crystal, space group, case, method, remark, result
a-InGaZnO (In:Ga:Zn = 5:1:6), -, "O atom (neighbours Zn at 1.96 Å (which has 4 O), Ga at 1.99 Å (3 O), Zn at 2.00 Å (4 O), Zn at 2.09 Å (4 O); 3.05 Å from the defect) at an O vacancy (charge 0; the missing O was bonded to 1 In, 1 Ga and 1 Zn; nearest metals Ga at 1.5 Å, Zn at 1.7 Å, In at 2.4 Å, Zn at 3.2 Å and In at 3.7 Å)", r2SCAN ΔSCF, not checked against measurements; a learned potential made the glass, core-level O 1s binding-energy shift (relative to its element's mean in the defect-free film) 0.25 eV
diffusion of the pair of substitutional Si and a vacancy on Ti sites in bulk rock-salt TiN, -, -, r2SCAN, not checked against measurements, migration barrier 3.70 eV
a-InGaZnO (In:Ga:Zn = 1:3:2), -, "H atom (neighbours In at 1.69 Å (which has 4 O), Ga at 2.15 Å (4 O), In at 2.20 Å (4 O); nearest O at 2.37 and 2.48 Å; H at 2.20 Å) at an O vacancy holding two H (charge 0; as two H on metals; the missing O was bonded to 2 In and 1 Ga; nearest metals In at 1.8 Å, Ga at 1.8 Å, In at 2.3 Å, Ga at 3.1 Å and Ga at 3.2 Å)", LAK on r2SCAN geometries, "such values missed their lab check, which had only other elements; a learned potential made the glass", quadrupole coupling C_Q of ²H 0.079 MHz; field-gradient asymmetry η 0.13
zinc-blende InP, F-43m, "Gd on In's site, neutral, 1e20 defects/cm³", r2SCAN + T-matrix and Boltzmann transport, this method missed its lab check, lattice thermal conductivity at 200 K 33.8 W/(m K); lattice thermal conductivity at 400 K 18.8 W/(m K); lattice thermal conductivity at 600 K 13.0 W/(m K)